Calculated properties

r²SCAN molecular dynamics predicts that one impact of a neutral 50 eV Ar atom on β-Si3N4(0001) with 6.0 NH2 and 6.0 NH per nm², following addition of 2.7 HCl per nm² (incident along the normal, on a line that passes 1.67 Å from Cl 1.9 Å above the top and 1.51 Å from H 0.5 Å above the top, slab at 0 K) (remark: one trajectory, not a mean) has a maximum depth d_max of Ar below the topmost host atom (negative above it) of 2.66 Å, a distance of closest approach between the projectile and any Cl atom of 1.93 Å, a distance of closest approach between the projectile and any H atom of 1.43 Å, a distance of closest approach between the projectile and any N atom of 1.78 Å, a distance of closest approach between the projectile and any Si atom of 1.83 Å and a peak recoil kinetic energy of any single Si atom in the slab of 2.29 eV.